{"compound": "MoSi2-type TaNi2(110) slab", "system": "4.5 Å thick layer", "method": "EAM (force field)", "surface energy σ [J m⁻²]": 2.04}
{"compound": "PtAu(11-20) slab", "space_group": "P-6m2", "system": "12.5 Å thick layer", "method": "EAM (force field)", "surface energy σ [J m⁻²]": 0.80}
{"compound": "Y2PtPdBi2(11-20) slab", "space_group": "R3m", "system": "4.7 Å thick layer", "method": "GGA-PBE", "remark": "doubtful: it includes the strain energy of another functional's geometry", "surface energy σ [J m⁻²]": 0.99}
{"compound": "titania(B)", "system": "(100) slab, 11.7 Å thick layer", "method": "LAK", "remark": "doubtful: it includes the strain energy of another functional's geometry", "surface energy σ [J m⁻²]": 0.98, "experiment": "TiO2 (rutile, P42/mnm): mean surface energy 2.2 J/m² (surface enthalpy)"}
{"compound": "ordered Cd0.5Zn0.5O(11-20) slab", "space_group": "R3m", "system": "10.0 Å thick layer", "method": "LDA", "surface energy σ [J m⁻²]": 0.88}
{"compound": "CuPt-ordered Ga2AsSb", "space_group": "R3m", "system": "(11-20) surface, 4.2 Å film", "method": "PET-OMAD-S (machine-learned potential)", "surface energy σ [J m⁻²]": 0.47}
{"compound": "Zr4TaC5(110) slab", "space_group": "I4/mmm", "system": "9.2 Å thick layer", "method": "rev-vdW-DF2", "remark": "doubtful: it includes the strain energy of another functional's geometry", "surface energy σ [J m⁻²]": 1.85}
{"compound": "hcp aluminium(10-10) slab", "system": "9.8 Å thick layer", "method": "PET-MAD-S 1.6 (machine-learned potential)", "surface energy σ [J m⁻²]": 0.96, "experiment": "Al (fcc, Fm-3m): mean surface energy 1.169 J/m² (polycrystal, ultrasonic measurement)"}
{"compound": "ordered W0.5Mo0.5(001) slab", "space_group": "Imma", "system": "18.0 Å thick layer", "method": "r²SCAN", "surface energy σ [J m⁻²]": 3.26}
{"compound": "TiSi3C4(11-20) slab", "space_group": "P3m1", "system": "4.7 Å thick layer", "method": "GGA-PBEsol", "surface energy σ [J m⁻²]": 2.58}
{"compound": "Ru2PtNi(010) slab", "space_group": "Cm", "system": "6.6 Å thick layer", "method": "GGA-PBE", "remark": "doubtful: it includes the strain energy of another functional's geometry", "surface energy σ [J m⁻²]": 2.66}
{"compound": "beta-antimony(III,V) oxide(110) slab", "space_group": "C2/c", "system": "10.1 Å thick layer", "method": "LAK", "remark": "doubtful: it includes the strain energy of another functional's geometry", "surface energy σ [J m⁻²]": 1.50}